| crystal | space group | functional | result |
|---|---|---|---|
| Fe2Ta2Te5Se | Pm | rev-vdW-DF2 | net magnetic moment 0.40 μB per atom |
| ordered Ba0.25Sr0.5Ca0.25O | P4/mmm | SevenNet-0 (machine-learned potential) | bulk modulus 83 GPa |